According to LDA, VPt5 [Cmmm] has a net moment of 0.07 μB/atom.

At the r2SCAN level, MnNi7 [Fm-3m] shows a net moment of 1.06 μB/atom.

According to HISS, MnHgCl2 [C2/m] has a net moment of 0.00 μB/atom.

According to HSE06, hcp Co [P63/mmc] ([1-100] axis strained by +2%, remaining dimensions unchanged) (remark: doubtful: it relaxed to a cell whose proportions differ from the given one's by over 8%) has a net moment of 2.15 μB/atom. As measured, unstrained Co (P63/mmc) has a saturation moment per atom of 1.74 μB.

At the PBEsol level, MnFe7N2 [I4/mmm] (remark: not the ground state) shows a net moment of 1.56 μB/atom.

At the MS-PBEl level, VO3 [R-3m] shows a net moment of 0.00 μB/atom.

At the r2SCAN level, ZrVRu2 [P4/mmm] shows a net moment of 0.26 μB/atom.

According to PBEsol, MnHgS2 [Pmc21] (remark: not the ground state) has a net moment of 1.25 μB/atom.

At the LDA+U level, NaFeO6Br [P312] shows a net moment of 0.22 μB/atom.

At the r2SCAN level, Ca2Au2CoNiP4 [C222] (remark: doubtful: two programs disagree under PBEsol) shows a net moment of 0.15 μB/atom.

At the HSE06 level, CrCu3Se4 [P-43m] shows a net moment of 0.13 μB/atom.

According to LDA, AcCuF6 [C2/m] has a net moment of 0.00 μB/atom.

At the LDA level, Co8N [Fm-3m] (+3% [001]/[110] shear strain) shows a net moment of 1.18 μB/atom.

According to HSE06, EuAgSeF [P4/nmm] (+3% uniaxial strain along [110], other dimensions held) has a net moment of 1.75 μB/atom.

According to LDA, MnGa2S4 [I-4] has a net moment of 0.71 μB/atom.

At the WC level, FeMn2CoAl2 [I4/mmm] shows a net moment of 1.36 μB/atom.

According to WC, MgTi2Sn [P4/mmm] (at the lattice parameters of MgSc2Sn) (remark: doubtful) has a net moment of 0.00 μB/atom.

According to LDA, CoNi3Pd2 [P3m1] has a net moment of 0.68 μB/atom.

According to r2SCAN, Rb2NiBr5 [I4mm] (on the lattice of Cs2NiBr5) has a net moment of 0.12 μB/atom.

According to HISS, MnZn3Se4 [P-42m] has a net moment of 0.00 μB/atom.

According to r2SCAN, MnPd2PtO6 [Cmmm] (-0.75% isotropic strain within the (001) plane) has a net moment of 0.47 μB/atom.

At the PBEsol+U level, EuNiZnAl2 [Fmm2] shows a net moment of 1.42 μB/atom.

At the HSE06 level, PdNiBr6 [R-3] (remark: not the ground state) shows a net moment of 0.25 μB/atom.

At the r2SCAN level, Cu3Ni [I4/mmm] (on the lattice of Cu3Al) shows a net moment of 0.00 μB/atom.